Calculated properties

Within r2SCAN, Sn3Th5 [P6_3/mcm] is found to have a volume-normalised absorption cross-section of a small spherical particle in water over 400–700 nm of 15 μm²/μm³ and a volume-normalised absorption cross-section of a small spherical particle in water over 700–1350 nm of 4.5 μm²/μm³. Zn8Ag4Ge [Pmm2] was studied in r2SCAN, where its Ag 4d orbital occupancy per atom equals 9.9, its band center ε_4d − E_F of occupied Ag states equals -5.37 eV, its Zn 3d orbital occupancy per atom equals 10, its band center ε_3d − E_F of occupied Zn states equals -7.81 eV, its Ge 4s orbital occupancy per atom equals 1.8 and its band center ε_4s − E_F of occupied Ge states equals -8.31 eV.